Computed values

r²SCAN+rVV10 predicts that RbK2VSe3S [Pnma] has a bulk modulus B of 21 GPa.
DFT (r2SCAN) predicts that monoclinic Ta₃O [C2/m, No. 12] has a volumetric mass density of 15.85 g/cm3, an energy relative to competing phases of 126 meV atom⁻¹, a cohesive energy of 7.65 eV atom⁻¹ and an electronic DOS g(EF) of 0.37 per eV per atom.
DFT (r2SCAN) predicts that MnScTiO4 [Imma] has a volumetric mass density of 4.28 g/cm3, an energy relative to competing phases of 60 meV atom⁻¹ and a cohesive energy of 6.37 eV atom⁻¹.
r²SCAN+U gives rhombohedral Mn₃Ge₂O(PO₄)₆ [R-3, No. 148] a volume of 13 Å3/atom.
DFT (r2SCAN) gives K2MgB4N4H20 [I41/a] a ΔHf of -0.5 eV atom⁻¹.
r²SCAN+rVV10 gives trigonal Bi₂InTe₃ [P-3m1, No. 164] a volume of 33 Å3/atom.
DFT (PBEsol) gives triclinic Ba₁₃LaAcSn₁₃O₄₂ [P1, No. 1] a volume of 14 Å3/atom.
DFT (PBEsol) gives a neutral copper vacancy (V(Cu)) in delafossite CuAlO₂ [R-3m, No. 166] a vacancy-induced change in total magnetic moment of 0.00 Bohr magnetons.